Computed values

- Bi2RuFeO6 in C2/m, No. 12: r2SCAN volume per atom 12.7 Å3/atom
- Zr3TiO6Te2 in Pm, No. 6, +1.6% biaxial strain in the (010) plane: PET-OMat-S (machine-learned potential) volume per atom 17.6 Å3/atom
- CuIn2Al3O8 in Cm, No. 8: PBE largest atomic spin magnetic moment 0.083 Bohr magnetons
- MgCdSc4O8 in F-43m, No. 216: WC computed Eg 3.54 eV
- BaAl2SnO6 in P4/mmm, at 1.5 GPa: PBEsol (remark: doubtful) electronic DOS in a window of about ±0.2 eV centered on the Fermi energy 0.173 states/eV per atom
- ordered Sn0.25Si0.625Ge0.125 in P3m1, No. 156, -1% uniaxial strain along [11-20]: r2SCAN computed Eg 0.00 eV
- Sc4In3N7 in R-3m, No. 166: PBE a-axis lattice constant 3.259 Å, length of lattice vector c 55.30 Å, density 6.094 g/cm³, avg. NN distance rNN 2.281 Å, minimum first-shell coordination distance d_min of In 2.330 Å, distance from indium to the furthest atom in its first coordination sphere 2.336 Å
- PbMoO5 in Amm2, No. 38, on the lattice of SnMoO5: PBEsol avg. NN distance rNN 1.900 Å, average distance from the Pb site to its 5 nearest neighbors 2.074 Å
- ordered W0.5Mo0.5O3 in Amm2, No. 38, +3.6% shear strain between [100] and [010]: PBE energy relative to the unstrained structure 3.429 meV/atom, stress in shear 2.097 GPa
- In3GaSbP3 in R3m, No. 160, -0.5% biaxial strain in the (0001) plane: PBE energy relative to the unstrained structure 0.471 meV/atom, average in-plane stress (σxx + σyy)/2 (tensile > 0) -0.569 GPa
- Hf2ZrTiO8 in Pm, No. 6: PBEsol a-axis lattice constant 5.696 Å, lattice constant b 3.392 Å, length of lattice vector c 7.282 Å, density 7.828 g/cm³, avg. NN distance rNN 2.020 Å, lattice angle β of the conventional cell 109.8 °
- AuCuSn2 in R3, No. 146: LDA (remark: doubtful: it includes the strain energy of another functional's geometry) E_form -0.09 eV/atom
- GeSn5O6 in Cm, No. 8: PBE hole conductivity effective mass (directional harmonic mean) 1.522 m_0
- HgZnSSe in R3m, +2% biaxial strain in the (0001) plane: PBE (0001) out-of-plane strain -1.403 %
- Hf3GeO8 in P-42m, on the lattice of Hf3ZrO8: r2SCAN (remark: doubtful: two programs disagree under PBEsol) static dielectric constant 22.4
- Y2TaAsO8 in Cm, -2% biaxial strain in the (100) plane: PBE (remark: doubtful) hole conductivity effective mass (directional harmonic mean) 3.530 m_0